{"compound": "Li2CuAs", "space_group": "F-43m", "method": "PBEsol", "average electron effective mass [m₀]": 0.07}
{"compound": "La3PSeS", "space_group": "#5", "method": "r2SCAN", "volume per atom [Å^3/atom]": 27}